{"formula": "rutile TiO2 supercell (16 formula units) containing 1 interstitial H plus 1 Ga substituting for Ti", "case": "most stable of the configurations considered, sp. gr. P1, a ≤ b (ideal rutile axes), single domain at 0 K, cell fixed at its stress-free shape and volume", "xc": "DFT-PBEsol", "remark": "the same calculation in r2SCAN+rVV10 missed its lab check; the rutile cell can't hold a distortion that may lower it; a very soft mode makes the permittivity uncertain along one axis; functionals disagree over twofold along one direction; the cell is polar, so this may be a frozen ferroelectric's response; undoped rutile TiO2 comes out much too soft", "orientationally averaged static dielectric constant": 359, "static dielectric constant along a": 168, "total (electronic + ionic) dielectric constant along b": 219, "static permittivity parallel to the c axis": 690}
{"formula": "polar orthorhombic (Pca21) ZrO2 with La on 6.25% of the cation sites and W on 3.12% of the cation sites", "case": "stress-free, one quasi-random Zr29La2WO64 cell", "xc": "DFT-r2SCAN", "tr(ε^S)/3 (static, relative)": 28.4, "long-axis (a) static dielectric constant, strain-clamped": 23.2, "εb at fixed strain (static)": 30.9, "ε33^S (static, polar axis c)": 31.2}
{"formula": "monoclinic Hf0.5Zr0.5O2 (P21/c) alloyed with Ce at 6.25% of the metal sites", "case": "fully relaxed, single Hf15Zr15Ce2O64 SQS", "xc": "DFT (LDA)", "tr(ε^S)/3 (static, relative)": 19.3, "minimum principal static dielectric constant (clamped, constant strain)": 16.0, "second-largest principal static permittivity at constant strain": 19.9, "maximum principal value of the clamped static dielectric tensor (constant strain)": 22.0}
{"formula": "P42/nmc-phase HfO2 with 3.12% La and 3.12% Gd cation substitution, compensated by vacancies on 1.56% of the O sites", "case": "fully relaxed, single Hf30LaGdO63 SQS", "xc": "DFT (LDA)", "remark": "the same calculation in r2SCAN+rVV10 missed its lab check; the tetragonal cell is distorted, and is tetragonal only on average", "tr(ε^S)/3 (static, relative)": 28.1, "minimum principal static dielectric constant (clamped, constant strain)": 22.0, "second-largest principal static permittivity at constant strain": 29.9, "maximum principal value of the clamped static dielectric tensor (constant strain)": 32.4}
{"formula": "rutile TiO2 supercell (8 formula units) containing 1 interstitial H plus 1 Al substituting for Ti", "case": "lowest-energy ordering identified, epitaxial (110) film strained biaxially by 0%, P1, parent rutile axes with a ≤ b, single-domain state at T = 0 K, strain held fixed", "xc": "DFT-PBEsol", "remark": "the same calculation in r2SCAN+rVV10 missed its lab check; the cell is polar, so this may be a frozen ferroelectric's response; undoped rutile TiO2 comes out much too soft", "orientationally averaged static dielectric constant": 120, "static relative permittivity along the film normal": 96.4, "static dielectric constant along a": 85.1, "total (electronic + ionic) dielectric constant along b": 97.0, "static permittivity parallel to the c axis": 178}
{"formula": "tetragonal (P42/nmc) Hf0.5Zr0.5O2 with Sc on 6.25% of the cation sites and Ta on 6.25% of the cation sites", "case": "stress-free, one quasi-random Hf14Zr14Sc2Ta2O64 cell", "xc": "DFT-r2SCAN", "remark": "the same calculation in r2SCAN+rVV10 missed its lab check", "tr(ε^S)/3 (static, relative)": 70.6, "minimum principal static dielectric constant (clamped, constant strain)": 18.3, "second-largest principal static permittivity at constant strain": 92.6, "maximum principal value of the clamped static dielectric tensor (constant strain)": 101.0}
{"formula": "t-phase ZrO2 (space group P42/nmc) with 3.12 cation% Lu and 3.12 cation% Nb", "case": "fully relaxed, single Zr30LuNbO64 SQS", "xc": "DFT-PBEsol", "remark": "the same calculation in r2SCAN+rVV10 missed its lab check", "tr(ε^S)/3 (static, relative)": 51.7, "minimum principal static dielectric constant (clamped, constant strain)": 20.2, "second-largest principal static permittivity at constant strain": 65.2, "maximum principal value of the clamped static dielectric tensor (constant strain)": 69.7}
{"formula": "polar orthorhombic (Pca21) Hf0.5Zr0.5O2 with N on 9.38% of the anion sites and compensating vacancies on 4.69% of the O sites", "case": "fully relaxed, single Hf16Zr16O55N6 SQS", "xc": "DFT-HSE06", "remark": "the polar phase is strongly distorted; a more distorted form of the stress-free polar phase is lower", "tr(ε^S)/3 (static, relative)": 24.3, "long-axis (a) static dielectric constant, strain-clamped": 21.6, "εb at fixed strain (static)": 24.8, "ε33^S (static, polar axis c)": 26.6}
{"formula": "perovskite (SrTiO3)_4 containing 1 substitutional Hf at Ti positions", "case": "(001) film biaxially strained by +1%, space group P1, axes apc ≤ bpc, single-domain state at 0 K, mechanically clamped", "xc": "DFT-PBEsol", "remark": "the same calculation in r2SCAN+rVV10 missed its lab check; for one orientation of the dopants; the cell is polar, so this may be a frozen ferroelectric's response; omits the quantum motion that keeps real SrTiO3 non-polar", "orientationally averaged static dielectric constant": 61.1, "static relative permittivity along the film normal": 53.9, "static dielectric constant along a": 63.0, "total (electronic + ionic) dielectric constant along b": 66.3, "static permittivity parallel to the c axis": 53.9}
{"formula": "La-doped, O-deficient Pca2_1 ZrO2 with La on 6.25% of cation sites and O vacancies on 1.56% (charge-compensating) plus 3.12% (uncompensated) of the O sites", "case": "fully relaxed, single Zr30La2O61 SQS", "xc": "DFT-HSE06", "remark": "not checked against measurements", "tr(ε^S)/3 (static, relative)": 26.2, "orientationally averaged ε∞": 5.17, "long-axis (a) static dielectric constant, strain-clamped": 21.7, "εb at fixed strain (static)": 27.1, "ε33^S (static, polar axis c)": 29.7}
{"formula": "charge-compensated Sr-doped tetragonal HfO2 (P42/nmc) with Sr on 6.25% of cation sites and vacancies on 3.12% of O sites", "case": "epitaxially strained to the (111) plane of the polar phase at -2% biaxial strain, in its own lowest-energy orientation, single Hf30Sr2O62 SQS", "xc": "DFT-PBEsol", "remark": "the same calculation in r2SCAN+rVV10 missed its lab check; the tetragonal cell is distorted, and is tetragonal only on average", "tr(ε^S)/3 (static, relative)": 28.9, "zero-frequency out-of-plane permittivity, strain-clamped, with the fourfold axis roughly 55° from the film normal": 29.1, "minimum principal static dielectric constant (clamped, constant strain)": 25.7, "second-largest principal static permittivity at constant strain": 29.6, "maximum principal value of the clamped static dielectric tensor (constant strain)": 31.3}
{"formula": "charge-compensated Mg-doped tetragonal ZrO2 (P42/nmc) with Mg on 3.12% of cation sites and vacancies on 1.56% of O sites", "case": "epitaxially strained to the (111) plane of the polar phase at 0% biaxial strain, in its own lowest-energy orientation, single Zr31MgO63 SQS", "xc": "DFT-PBEsol", "remark": "the same calculation in r2SCAN+rVV10 missed its lab check", "tr(ε^S)/3 (static, relative)": 49.4, "zero-frequency out-of-plane permittivity, strain-clamped, with the fourfold axis roughly 55° from the film normal": 47.7, "minimum principal static dielectric constant (clamped, constant strain)": 20.4, "second-largest principal static permittivity at constant strain": 63.2, "maximum principal value of the clamped static dielectric tensor (constant strain)": 64.5}